A B antisite on the N site in h-BN (space group P6$_{3}$/mmc) (at the measured lattice, charge +1, spin 1/2, about C1 symmetry, nucleus: B with 3 N at 1.44 to 1.47 Å, 4.14 Å from the atom with the most spin) was studied in r²SCAN on HSE06 geometries (remark: the state is in doubt), where its quadrupole coupling eQVzz/h of ¹¹B equals 3.64 MHz and its net spin on the atom (in its Voronoi cell) equals 0.011 electrons.